Simulation summary

triclinic SrHfV₂O₈ (space group P-1), neutral vanadium vacancy, simulation box of 36 atoms; HSE; mean outward shift of the defect site's first shell of neighbours: -0.400 Å; largest shift of a host atom: 1.723 Å
tetragonal Hf₅MnRh₄(110) slab (space group P4/mmm), film 9.0 angstroms in thickness; LDA (remark: doubtful: it includes the strain energy of another functional's geometry); surface energy: 2.25 J/m²
tetragonal MgPt₅Pd₂ (space group I4/mmm); r²SCAN; density of states within about 0.2 eV of the Fermi level: 0.945 states/eV per atom
tetragonal Mg₅GaSn (space group P4/mmm), Si-for-Ga substitution, 1 of 8 replaced; r²SCAN (remark: doubtful); density of states within about 0.4 eV of the Fermi level: 0.248 states/eV per atom
cubic Mg₂VO₄ (space group Fd-3m), Mn-for-Mg substitution, 1 of 8 replaced; GGA-PBEsol; lattice constant a: 8.338 Å; mean distance from the doped site to its 6 nearest neighbours: 2.064 Å; change in volume per atom: 0.366 %
rhombohedral BaGe₇P₁₂ (space group R-3), Sn-for-Ge substitution (6-fold site), 1 of 14 replaced; r2SCAN+SOC; substitution energy: -0.34 eV
ScOI (space group C2/m), sheet, 2 layers; LDA; electron affinity: 4.09 eV
SrThBr6 (space group Pmma), sheet, 2 layers; PET-OMat-S+D3(BJ) (machine-learned potential); cleavage energy: 0.23 J/m²
CdHgTe2 (space group Pnma), (001) surface, 12.1 Å film; GGA-PBEsol; surface energy: 0.28 J/m²
CaZnGe (space group P31m); r2SCAN+D3(BJ)+SOC; density of states within about 0.4 eV of the Fermi level: 0.118 states/eV per atom
cubic HfIrCu₄ (space group F-43m), Nb-for-Hf substitution, 1 of 4 replaced; r2SCAN+SOC; substitution energy: 0.73 eV
AuCuZn2 (space group Pmmn), Mn substituting for Cu, 1 in 8; r²SCAN; substitution energy: -0.06 eV